{"compound": "amorphous SiO2 with 4.1 OH per nm²", "system": "reaction O-H* + SiH2Me2 → O-SiHMe2* + H2 (first ligand exchange), 1.45 nm² cell", "method": "r2SCAN+rVV10", "remark": "one patch of a glass that a learned potential made; charges from the smooth valence density", "net charge on the reacting Si atom from Bader analysis of the transition state [e]": 2.80}
{"compound": "amorphous multicomponent oxide with In, Ga and Zn cations in a mole ratio of 5:1:6", "system": "O atom (bonded to 1 In, 1 Ga and 2 Zn; 3.29 Å from the defect) at an O vacancy holding one H (charge +1; as H on metal; the missing O was bonded to 1 In and 3 Zn; nearest metals Zn at 1.8 Å, In at 2.1 Å, Zn at 2.4 Å, Zn at 2.4 Å and In at 3.6 Å)", "method": "LAK on r2SCAN geometries", "remark": "such values missed their lab check; a learned potential made the glass", "¹⁷O C_Q [MHz]": -3.07}
{"compound": "reaction TiCpCl2* → TiCpCl* + Cl* on Si-terminated C49-TiSi2(021) (axes a < c < b)", "method": "rev-vdW-DF2", "remark": "this method missed its lab check; the surface itself rearranges; a much lower path may exist", "forward barrier Ea,fwd, referenced to the adsorbed reactant [eV]": 1.06}
{"compound": "Co on Mo's site in free-standing monolayer 2H-MoSe2", "method": "dielectric-dependent range-separated hybrid r2SCAN", "remark": "its spin or shape changed in this method; such values missed their lab check", "trap level Et − Ev (+2/+1) [eV]": -0.13, "trap depth Ec − Et (+2/+1) [eV]": 2.56, "(+2/+1) charge transition level relative to the vacuum level [eV]": -6.11, "trap level Et − Ev (+1/0) [eV]": 0.79, "trap depth Ec − Et (+1/0) [eV]": 1.65, "(+1/0) charge transition level relative to the vacuum level [eV]": -5.20}
{"compound": "the gas-phase ligand exchange InCp + Al(CH3)3 → In(CH3) + Al(CH3)2Cp", "method": "CCSD(T)//ωB97X-D3(BJ)", "remark": "not checked against measurements", "enthalpy change of the reaction at 298 K [kJ/mol]": 116.9}
{"compound": "an isolated pair of neutral W and Ir atoms", "system": "lowest electronic state found, relative to the separate atoms", "method": "scalar-relativistic ωB97M-V", "remark": "not checked against measurements", "pair interaction energy at an interatomic distance of 1 Å [eV]": 285.2}
{"compound": "gaseous ZnCl(NH2)", "system": "name: amidochlorozinc", "method": "binary-encounter-Bethe (BEB) theory on Hartree-Fock orbitals with an ωB97M-V threshold", "remark": "not checked against measurements", "electron-impact TICS at 10 eV [Å²]": 0.0202, "electron-impact TICS at 12 eV [Å²]": 0.253, "electron-impact TICS at 15 eV [Å²]": 1.27, "electron-impact TICS at 20 eV [Å²]": 3.12, "electron-impact TICS at 30 eV [Å²]": 5.62, "electron-impact TICS at 50 eV [Å²]": 7.84}
{"compound": "gaseous Rh(MeCp)(CO)2⁺", "system": "doublet, cation of: dicarbonyl(methylcyclopentadienyl)rhodium", "method": "ωB97X-D3(BJ)", "Hirshfeld charge of the rhodium atom [e]": 0.37, "net charge on the methylcyclopentadienyl ligand from Hirshfeld population analysis [e]": 0.40, "Hirshfeld group charge per coordinated carbonyl [e]": 0.12, "Hirshfeld atomic spin population of rhodium": 0.53, "methylcyclopentadienyl Hirshfeld spin population": 0.36, "net spin population on each carbon monoxide ligand by Hirshfeld partitioning": 0.06}
{"compound": "CH2CHCC(ads) on CoAl(110) with Al/Co termination", "method": "rev-vdW-DF2", "remark": "this method missed its lab check", "formation energy ΔEf with respect to gaseous CH4 and H2 [eV]": 4.52}
{"compound": "Ru(0001) surface reaction step Al(CH3)3(s) + RuOF4(s) → Al(CH3)3F(s) + RuOF3(s), with (s) denoting an adsorbed surface species", "method": "harmonic transition-state theory on optB88-vdW//rev-vdW-DF2", "remark": "the same calculation in rev-vdW-DF2 missed its lab check on barriers; a bond is so stretched that an adsorbate may be little more than its pieces; a pose with a barely broken bond is lower; only an estimate, as no saddle converged", "base-10 logarithm of the per-site reverse rate constant in s⁻¹ at 300 °C and unit coverages": -3.5}
{"compound": "amorphous multicomponent oxide with In, Ga and Zn cations in a mole ratio of 3:1:1", "system": "In atom (neighbours O at 2.05, 2.14, 2.19 and 2.30 Å; nearest metal Zn at 3.01 Å; 2.12 Å from the defect) with the most spin in its sphere at an O vacancy (charge +1; the missing O was bonded to 4 In; nearest metals In at 2.1 Å, In at 2.2 Å, In at 2.5 Å, In at 2.6 Å and In at 3.6 Å)", "method": "LAK on r2SCAN geometries", "remark": "a learned potential made the glass; the structure isn't a minimum in HSE06; this form is never the stable one in HSE06", "local s spin magnetization inside the PAW sphere [electrons]": 0.071, "p-electron spin moment of the atom within its PAW sphere [electrons]": 0.074, "d spin density integrated over the atom's PAW sphere [electrons]": 0.008}
{"compound": "gaseous (cyclopentadienyl)tris(dimethylamido)hafnium (HfCp(NMe2)3)", "system": "N atom (bonded to 2 C and Hf; one of 3 alike), isolated gas-phase molecule", "method": "HSE06 ΔSCF on r2SCAN+rVV10 geometries", "remark": "its lab check passed, but lacked some of these elements", "N 1s XPS binding energy on the vacuum scale with single-line experimental calibration [eV]": 402.93, "N 1s binding energy shift relative to N bonded to 3 H in gas-phase NH3 [eV]": -2.59}